crystal & case & theory & remark & avg. ICOHP (Cu–Cu back bonds, intact), before modification, surface Cu binding 1 added I [eV] & mean ICOHP per intact Cu–Cu back bond in the modified surface, surface Cu carrying 1 added I [eV] \\
\hline
initially bare Cu(110), after adsorbing 2.8 I per nm² & 0.72 nm² cell & r2SCAN+rVV10 & from a provisional projection & -0.93 & -0.90 \\